[LDA] rhombohedral Ga₇Te₁₀ in R32, carbon replacing gallium (site 1 of 3), substitution level 1/14 (remark: doubtful): net spin moment of the cell = 0.208 μB, largest spin moment on one atom = 0.036 μB
[r2SCAN] orthorhombic Ag₂CdSiS₄ in Pmn2₁, chromium replacing cadmium, substitution level 1/4: net spin moment of the cell = 4 μB, largest spin moment on one atom = 3.468 μB
[PBEsol] GaAl2AsSb2 in P3m1, Sn substituting for Al (site 1 of 4), 1 in 16 (remark: doubtful: the moment doesn't fit the electron count, so bands are partly filled on this k-mesh): net spin moment of the cell = 0.556 μB, largest spin moment on one atom = 0.076 μB
[r2SCAN+D3(BJ)] orthorhombic Bi₃NbO₇ in C222₁, neutral niobium vacancy defect, 44-site supercell: net spin moment of the cell = 1 μB, largest spin moment on one atom = 0.142 μB
[SCAN+rVV10] hexagonal β-CuCNS, selenium replacing nitrogen, substitution level 1/8: net spin moment of the cell = 1 μB, largest spin moment on one atom = 0.416 μB
[r2SCAN] tetragonal CoNiAl in I4₁md, germanium replacing aluminum (next to 2 Al, 6 Co and 4 Ni), with 25% germanium (remark: doubtful: two programs disagree under PBEsol): net spin moment of the cell = 6.94 μB
[r2SCAN] monoclinic ScAlNb₂O₈ in Cm, neutral niobium self-interstitial, 36-site supercell: net spin moment of the cell = 1 μB
[r2SCAN] rhombohedral GdTlS₂ in R-3m, phosphorus replacing sulfur, with 25% phosphorus (remark: doubtful): net spin moment of the cell = 14.05 μB, largest spin moment on one atom = 7.017 μB
[optB88-vdW] triclinic Y₃MnAlPS₆ in P1, close dopant pair (remark: not the ground state; doubtful: the moment doesn't fit the electron count, so bands are partly filled on this k-mesh): net spin moment of the cell = 7.505 μB, largest spin moment on one atom = 3.565 μB
[TASK] NbVI6 in P-31m, neutral Ar interstitial, 24-atom cell: net spin moment of the cell = 6 μB, largest spin moment on one atom = 2.663 μB
[LDA] 2H-ScCuO₂ in P6₃/mmc, rhenium replacing scandium, with 25% rhenium: net spin moment of the cell = 1.98 μB, largest spin moment on one atom = 1.088 μB
[LDA] monoclinic Cu₂ZnGeS₂Te₂ in C2, bromine replacing sulfur, substitution level 1/8 (remark: doubtful): net spin moment of the cell = 0.000 μB, largest spin moment on one atom = 0.000 μB
[LDA] trigonal ordered Mg₀.₅Cd₀.₅S₀.₅Te₀.₅ in P3m1, antimony replacing tellurium (site 1 of 3), substitution level 1/12 (remark: doubtful: the moment doesn't fit the electron count, so bands are partly filled on this k-mesh): net spin moment of the cell = 0.511 μB, largest spin moment on one atom = 0.103 μB
[sX-LDA] tetragonal Rb₂KNbO₄ in I-42m, calcium replacing potassium, substitution level 1/4 (remark: doubtful): net spin moment of the cell = 0.428 μB, largest spin moment on one atom = 0.036 μB
[r2SCAN] double perovskite Cs₂NaYCl₆, sulfur replacing chlorine, substitution level 1/24: net spin moment of the cell = 1 μB
[r2SCAN] monoclinic In₂GeSiO₇ in Cm, neutral silicon vacancy defect, 44-site supercell: net spin moment of the cell = 2 μB, largest spin moment on one atom = 0.755 μB